Computed values

Formula  Symmetry  Theory  Result
TbGa<sub>2</sub> intermetallic  P6/mmm  r2SCAN  occupation n_5d per Tb atom 2.0; normalized first moment of the occupied Tb 5d projected density of states about E<sub>F</sub> -2.04 eV; occupation n_4s per Ga atom 0.9; normalized first moment of the occupied Ga 4s projected density of states about E<sub>F</sub> -7.24 eV; occupation n_4p per Ga atom 2.3; normalized first moment of the occupied Ga 4p projected density of states about E<sub>F</sub> -2.82 eV
K2Li(SCN)3  Pna21  r2SCAN  occupation n_3p per K atom 6.0; barycentre of the filled part of the K 3p band referenced to the valence band edge E<sub>v</sub> -12.23 eV; occupation n_2p per C atom 2.1; barycentre of the filled part of the C 2p band referenced to the valence band edge E<sub>v</sub> -3.83 eV; occupation n_2p per N atom 3.8; barycentre of the filled part of the N 2p band referenced to the valence band edge E<sub>v</sub> -3.08 eV
KRaSiO<sub>4</sub>H  P2<sub>1</sub>  r2SCAN  occupation n_3p per K atom 6.0; barycentre of the filled part of the K 3p band referenced to the valence band edge E<sub>v</sub> -12.12 eV; occupation n_1s per H atom 0.3; barycentre of the filled part of the H 1s band referenced to the valence band edge E<sub>v</sub> -6.78 eV; occupation n_3p per Si atom 0.9; barycentre of the filled part of the Si 3p band referenced to the valence band edge E<sub>v</sub> -3.27 eV
Y<sub>4</sub>GeAsS<sub>2</sub>  P2/m  r2SCAN  occupation n_4d per Y atom 2.0; occupation n_4s per Ge atom 1.3; normalized first moment of the occupied Ge 4s projected density of states about E<sub>F</sub> -8.40 eV; occupation n_4p per Ge atom 3.3; normalized first moment of the occupied Ge 4p projected density of states about E<sub>F</sub> -1.88 eV; occupation n_4s per As atom 1.5